{"compound": "zirconium disulfide", "space_group": "No. 164", "system": "-1.5% equibiaxial strain in (0001)", "method": "LDA", "hole mass (harmonic mean over directions) [m_e]": 0.551}
{"compound": "WMoTe₄", "space_group": "No. 59", "system": "-0.75% [001] uniaxial strain", "method": "LDA", "remark": "doubtful", "hole mass (harmonic mean over directions) [m_e]": 1.328}
{"compound": "InAuS3", "space_group": "Cc", "method": "PBEsol", "remark": "doubtful", "hole mass (harmonic mean over directions) [m_e]": 1.413}
{"compound": "zinc metastannate", "space_group": "No. 161", "system": "-2.4% equibiaxial strain in (0001)", "method": "rev-vdW-DF2", "hole mass (harmonic mean over directions) [m_e]": 1.938, "energy relative to the unstrained cell [meV/atom]": 12.44, "mean in-plane stress, positive in tension [GPa]": -8.023}
{"compound": "Sn₃GeO₈", "space_group": "No. 12", "method": "PBEsol", "hole mass (harmonic mean over directions) [m_e]": 1.431}
{"compound": "SiGe", "space_group": "No. 8", "method": "PBEsol", "hole mass (harmonic mean over directions) [m_e]": 0.143}
{"compound": "BaCaTi2O6", "space_group": "P4mm", "system": "+3% biaxial strain in the (001) plane", "method": "PBE", "remark": "doubtful", "hole mass (harmonic mean over directions) [m_e]": 1.495, "energy relative to the unstrained cell [meV/atom]": 9.646}
{"compound": "Ge3Si3N8", "space_group": "P-6", "system": "-3% biaxial strain in the (0001) plane, other dimensions held", "method": "PBE", "hole mass (harmonic mean over directions) [m_e]": 1.491, "energy relative to the unstrained cell [meV/atom]": 31.97, "mean in-plane stress, positive in tension [GPa]": -15.21}